Computed values

Compound; Symmetry; Case; Theory; Remark; Direction-averaged surface stress (tensile positive) [N/m]
Fe5Ge; P-3m1; (10-11) surface, ending in half a plane of Fe over Fe2Ge; r2SCAN; -; 2.3
rhombohedral CoNi₃; #166; (101̄4) face, outermost layer CoNi₃, subsurface CoNi₃; r2SCAN; -; 2.2
orthorhombic Pd₂Si; #62; (210) face, outermost layer Si, subsurface Pd; r2SCAN; -; 2.3
orthorhombic Zr₄CN; #74; (101) face, outermost layer a half-occupied layer of C, subsurface 4 Zr; r2SCAN; -; 0.6
tetragonal DyRhIn₅; #123; (100) face, outermost layer a half-occupied layer of In, subsurface DyRhIn₂; r2SCAN; -; 1.8
Zn2Sn2SbP3; C2; (001) surface, ending in half a plane of Sb over Zn; r2SCAN+rVV10; -; 2.3
rhombohedral KYbS₂; #166; (101̄4) face, outermost layer S, subsurface KYb; r2SCAN; -; 0.7
monoclinic La₄V₅Si₄O₂₂; #12; (010) face, outermost layer a half-occupied layer of V₂O₁₂, subsurface La₄V₃Si₄O₁₀; r2SCAN; -; 0.4
Cu3PSe4; I-42m; (101) surface, ending in half a plane of Cu over Se and Cu; r2SCAN; -; -0.4
triclinic Pr₆RuBr₁₀; #2; (010) face, outermost layer Br, subsurface Br and Pr; r2SCAN+rVV10; 4f levels left out; 0.0
orthorhombic TmCd₃; #63; (110) face, outermost layer Cd, subsurface Cd and Cd; r2SCAN; -; 0.7
rhombohedral YNi₃Al₉; #155; (101̄0) face, outermost layer Al, subsurface Y₂Ni₆Al₁₆; r2SCAN; -; 2.0
orthorhombic YAlS₃; #62; (121) face, outermost layer S (out of 3 S), subsurface 2 S (out of 3 S) and S; r2SCAN; -; 0.8
tetragonal ordered Hf₀.₅Ti₀.₅N; #123; (100) face, outermost layer a half-occupied layer of HfN, subsurface TiN; r2SCAN; -; 2.2
Mg2WO5; Cmcm; (010) surface, ending in 2 O over 2 Mg; r2SCAN; -; 1.0
C12H24MgO2; P-1; (010) surface, ending in H (out of H2C) over H (out of 4 H), H, half a plane of C, half a plane of C, 3 H (out of 4 H), H, HC (out of H2C) and H2C; r2SCAN+rVV10; -; 0.1
rock-salt MgSe; #225; (311) face, outermost layer a half-occupied layer of Mg, subsurface Se; r2SCAN; -; -0.2
orthorhombic Sc₃Ni₄Si₄; #71; (100) face, outermost layer Sc₃Ni₄Si₄, subsurface Sc₃Ni₄Si₄; r2SCAN; -; 1.9
B1 ZnSe; -; (210) face, outermost layer ZnSe, subsurface ZnSe; r2SCAN; -; 0.3
hexagonal NdNiAl; #189; (101̄0) face, outermost layer Nd, subsurface Ni; r2SCAN; -; 1.0
monoclinic Ca₃Ga₂P₄; #15; (110) face, outermost layer Ca, subsurface P; r2SCAN; -; 0.5
trigonal Y₃As₂Te; #164; (0001) face, outermost layer a half-occupied layer of Te, subsurface Y; r2SCAN+rVV10; -; 0.3
orthorhombic TmNiGe₂; #63; (001) face, outermost layer TmNiGe₂, subsurface TmNiGe₂; r2SCAN; -; 2.5
tetragonal AgHg₂AlS₄; #121; (001) face, outermost layer a half-occupied layer of Hg, subsurface 2 S; r2SCAN; -; 0.1
orthorhombic Ta₂As; #58; (100) face, outermost layer a half-occupied layer of As, subsurface TaAs, Ta, Ta, Ta₂As, Ta, Ta, Ta₂As, Ta, Ta, TaAs and 2 As; r2SCAN; -; 2.2
orthorhombic Co₂P; -; (100) face, outermost layer Co, subsurface Co, P, P, Co, Co and Co; r2SCAN; -; -0.9
orthorhombic Cs₂Li₃GaO₄; #72; (011) face, outermost layer Li, subsurface O; r2SCAN; -; 0.5
hexagonal BaNi₉P₅; #194; (101̄0) face, outermost layer a half-occupied layer of Ba, subsurface 2 Ni; r2SCAN; -; 1.7
ScFe4Al8; I4/mmm; (110) surface, ending in half a plane of Fe over 2 Al; r2SCAN; -; 0.8
B2 ScPt; #221; (111) face, outermost layer a half-occupied layer of Sc, subsurface Pt; r2SCAN; -; 1.6
Lu2Ru2O7; Fd-3m; (100) surface, ending in half a plane of Lu2Ru2 over O; r2SCAN; -; -1.3
tetragonal La₅Ru₂Sn; #140; (110) face, outermost layer a half-occupied layer of La₄Ru₂, subsurface Ru; r2SCAN; -; 0.3